Calculated properties

Mo (Im-3m), F-F pair (F off-centre on a vacant Mo site), 108-site supercell, 2.30 Å apart, on lattice sites 3.15 Å apart, sharing 2 host neighbours, one F beside 4 Mo, one F beside 5 Mo / r²SCAN / displacement of F off the lattice site (the higher of its 2 distinct values) 1.29 Å
monoclinic HfO2 (P21/c), La on Hf's site next to W on Hf's site, charge 0, spin 1/2, about C1 symmetry, nucleus: Hf with 7 O at 2.04 to 2.39 Å, 3.47 Å from the atom with the most spin / DD-PBE0 on HSE06 geometries (remark: hardly checked against measurements for such a metal; the isotropic part lacks core polarization) / isotropic ¹⁷⁷Hf hyperfine coupling a 6.93 MHz / axial ¹⁷⁷Hf hyperfine coupling b (A∥ = a + 2b) 0.66 MHz
gaseous LaCp2H, name: bis(cyclopentadienyl)hydridolanthanum / ωB97M-V without VV10//ωB97X-D3(BJ) / dipole moment 3.77 D
Ga-Zn-O in the amorphous phase (Ga:Zn at. ratio 1:1), O atom (bonded to 1 Ga and 2 Zn; 3.72 Å from the defect) at interstitial H (charge +1; as a hydroxyl; nearest metals Zn at 2.3 Å, Ga at 2.3 Å, Zn at 2.4 Å, Ga at 2.6 Å and Ga at 2.6 Å) / HSE06 on r²SCAN geometries (remark: such values missed their lab check; a learned potential made the glass) / quadrupole coupling C_Q of ¹⁷O 5.55 MHz
amorphous In-Zn oxide (In:Zn = 1:3), H atom (of a hydroxyl; nearest O at 1.033 and 1.47 Å; its O has Zn at 1.99 Å (which has 4 O), Zn at 1.99 Å (4 O), Zn at 1.99 Å (4 O)) at interstitial H (charge +1; as a hydroxyl; nearest metals Zn at 2.4 Å, Zn at 2.4 Å, Zn at 2.5 Å, Zn at 2.5 Å and In at 3.0 Å) / LAK on r²SCAN geometries (remark: such values missed their lab check, which had only other elements; a learned potential made the glass; includes a lasting rearrangement of the glass) / quadrupole coupling C_Q of ²H 0.122 MHz / field-gradient asymmetry η 0.13
reaction Rh(C2H4)2(acac)* → Rh(CH3C(O)CHC(CH2)O)(C2H4)2* + H* on Rh(111) precovered with 10.2 H per nm², 1.57 nm² cell, acac: acetylacetonate / r²SCAN+rVV10//rev-vdW-DF2 (remark: the same calculation in rev-vdW-DF2 missed its lab check on clean surfaces' barriers; the slab's lower magnetic state isn't used) / activation barrier from the adsorbed reactant 0.44 eV / energy of the transition state less that on the clean surface, both relative to the gas 0.42 eV
Ge–H bond of Ge(SiH3)3–H, a SiGe cluster model, cleaved by OH⁻ with N(CH3)4⁺ in water, +3 explicit H2O, [etchant] = 1 mol/L, preassociated, alternative path 2 (not the lowest), associative / LC-ωPBE-D3(BJ)/SMD//B3LYP-D4 (remark: this method missed its lab check; ωB97M-V's barriers for Ge and SiGe are far above those from measured etch rates) / Gibbs energy barrier at 25 °C (largest rise from the reactants or any minimum reached first) 127.1 kJ/mol
amorphous oxide with a metal composition of In:Ga:Zn = 5:1:3, In atom (neighbours O at 2.04, 2.07, 2.08, 2.29 and 2.35 Å; nearest metal Zn at 3.09 Å; 2.56 Å from the defect) at an O vacancy (charge +2; the missing O was bonded to 2 In and 2 Zn; nearest metals In at 2.1 Å, Zn at 2.4 Å, In at 2.6 Å, Zn at 2.8 Å and Zn at 2.8 Å) / r²SCAN (remark: such values missed their lab check, which had only other elements; a learned potential made the glass; includes a lasting rearrangement of the glass) / quadrupole coupling C_Q of ¹¹⁵In 257 MHz / field-gradient asymmetry η 0.55
Co (cobalt) (Fm-3m), pair of substitutional copper (replacing cobalt) and interstitial carbon atoms, supercell size: 108 sites / r²SCAN (remark: not checked against measurements; r2SCAN overstates cobalt's moment) / binding energy (of the most stable configuration found, positive if they attract) 0.055 eV
amorphous oxide with a metal composition of In:Ga:Zn = 1:4:1, Ga atom (bonded to 4 O; to 5 O without the defect; 2.78 Å from the defect) at interstitial H (charge -1; as a hydroxyl; nearest metals Ga at 2.4 Å, Ga at 2.4 Å, Ga at 2.5 Å, In at 2.6 Å and Ga at 2.8 Å) / HSE06 on r²SCAN geometries (remark: such values missed their lab check; a learned potential made the glass; metals trap two of the electrons, and in HSE06 such forms are almost never as stable as charge +1; includes a lasting rearrangement of the glass) / quadrupole coupling C_Q of ⁷¹Ga -23.1 MHz
clean Cu2O(111) surface, surface Cu atom (bonded to 2 O; 0.7 Å below the adsorbate-free surface's top heavy atom) beside reacted GaMe3 (split into C2H6Ga (on O) and CH3O (with O from the slab, with no bond to the surface)), surface concentration Γ = 0.81 nm⁻² / r²SCAN ΔSCF on r²SCAN+rVV10 geometries (remark: its lab check passed, but had no case like this; another termination may be more stable; the surface is metastable, as it has a lower form; includes a rearrangement of the slab; other products may be lower; less sure for a transition metal in a compound) / core-level Cu 2p3/2 binding-energy shift (relative to the substrate's own line) 0.23 eV / initial-state part of the Cu 2p3/2 shift (relative to the substrate's own line) 0.15 eV / final-state (screening) part of the Cu 2p3/2 shift (relative to the substrate's own line) 0.08 eV
GeSe2 (amorphous), reaction Ge-Se + H2O → Ge-OH + H-Se of one molecule with one Ge-Se bond, product of attack on a representative 2.36 Å Ge–Se bond, attacked Ge initially coordinated by 4 Se, leaving Se by 2 Ge at 95° to that bond / r²SCAN+rVV10 (remark: a learned potential made the glass; other bonds change too) / Bader charge of the attacked Ge 1.36 e / Bader charge of the leaving Se -0.19 e / Bader charge of the molecule's O -1.22 e / Bader charge of the transferred H -0.02 e